DFT results

compound & space group & case & lab value & method & result \\
\hline
Cr$_8$Co & I4/mmm & - & - & DFT-PBEsol & lattice parameter a 8.421 Å; c lattice constant 2.819 Å; ρ$_{calc}$ 7.890 g cm⁻³; average nearest-neighbour interatomic distance 2.417 Å; shortest Cr–neighbor distance in the first coordination shell 2.400 Å; first-shell Cr bond distance (max.) 2.453 Å \\
TiSnTaS$_6$ & P3m1 & +1% uniaxial strain along [11-20] & - & r2SCAN+D3(BJ) & lattice parameter a 3.484 Å; c lattice constant 17.53 Å; ρ$_{calc}$ 4.838 g cm⁻³; average nearest-neighbour interatomic distance 2.479 Å; shortest Ti–neighbor distance in the first coordination shell 2.431 Å; first-shell Ti bond distance (max.) 2.445 Å \\
ordered CaHf$_{0.5}$Zr$_{0.5}$Sb$_2$ & P2/m & - & - & DFT-r2SCAN & lattice parameter a 7.314 Å; unit-cell parameter b 4.217 Å; c lattice constant 7.708 Å; ρ$_{calc}$ 6.161 g cm⁻³; average nearest-neighbour interatomic distance 2.990 Å; angle between the a and c axes of the conventional cell 108.4 deg \\
C$_2$F$_6$Se & P2$_1$/m & at 3 GPa & - & HSE06+D3 & lattice parameter a 5.520 Å; ρ$_{calc}$ 3.198 g cm⁻³; average nearest-neighbour interatomic distance 1.479 Å; shortest C–neighbor distance in the first coordination shell 1.334 Å; first-shell C bond distance (max.) 1.476 Å \\
Mg4Pd3Cu & Fmmm & - & - & DFT-r2SCAN & lattice parameter a 6.256 Å; unit-cell parameter b 6.314 Å; c lattice constant 12.65 Å; ρ$_{calc}$ 6.378 g cm⁻³; average nearest-neighbour interatomic distance 2.722 Å \\
NiPtAgCuAl4 & Pmm2 & - & - & DFT-r2SCAN & lattice parameter a 3.837 Å; unit-cell parameter b 3.859 Å; c lattice constant 7.628 Å; ρ$_{calc}$ 7.838 g cm⁻³; average nearest-neighbour interatomic distance 2.550 Å \\
Pb$_3$Cd$_2$S$_3$Te$_2$ & R3m & -1.5% uniaxial strain along [1-100] & - & DFT-HSE06 & lattice parameter a 4.203 Å; c lattice constant 52.01 Å; ρ$_{calc}$ 7.414 g cm⁻³; average nearest-neighbour interatomic distance 2.894 Å; shortest Te–neighbor distance in the first coordination shell 2.993 Å; first-shell Te bond distance (max.) 3.227 Å \\
ordered Hf$_{0.5}$Ti$_{0.5}$O$_2$ & P-42$_1$m & -0.8% biaxial strain in the (001) plane & unstrained Hf0.5Ti0.5O2 (Pbcn): density = 7.21 g/cm³ & DFT-PBEsol & lattice parameter a 4.666 Å; c lattice constant 6.181 Å; ρ$_{calc}$ 7.166 g cm⁻³; average nearest-neighbour interatomic distance 1.967 Å; shortest Ti–neighbor distance in the first coordination shell 1.944 Å; first-shell Ti bond distance (max.) 1.985 Å \\